Simulation summary

The reaction MoCl5 → MoCl4* + Cl* (dissociative adsorption) on bare Ru(0001) facet (surface cell area 1.01 nm²) was studied in RPBE//r2SCAN+rVV10 (remark: r2SCAN+rVV10 missed its lab check on barriers; its electronic state is in doubt; other bonds change too), where its barrier for the reverse reaction equals 0.61 eV.
The reaction Br* + H* → HBr(g) (recombinative desorption) at two neighbouring rebonded atoms at a step's foot (Si-Br and Si-H) on otherwise Cl-terminated Si(001)-(2×1) with rebonded SB steps (surface cell area 4.73 nm²) was studied in HSE06-D3(BJ)//r2SCAN+rVV10 with a ωB97M-V cluster correction (remark: r2SCAN+rVV10 missed its lab check on barriers; the saddle may be that of another motion), where its energy barrier equals 2.95 eV and its reverse barrier height with respect to the products in their adsorbed state equals 0.06 eV.
Within PBEsol on r2SCAN geometries, Sn interstitial in hydrogenated amorphous silicon carbonitride (a-SiCN:H, 39 at.% H) (averaged over cells with only the lowest-energy site of each counted) (remark: not checked against measurements; the glass is a bond-switching model) is found to have a (+2/0) thermodynamic transition level above the valence band edge of 0.84 eV.
adsorbed HI on Ni/Si-terminated NiSi(111) was studied in rev-vdW-DF2 (remark: some starts fell apart, so it may be short-lived), where its change in zero-point vibrational energy (ZPVE) upon adsorption equals 0.03 eV, its Bader charge on the adsorbate (net) equals 0.04 e, its adsorption-induced work function change at a coverage of one adsorbate per 1.16 nm² equals -0.35 eV and its highest-frequency harmonic mode of the adsorbate equals 2087 cm-1.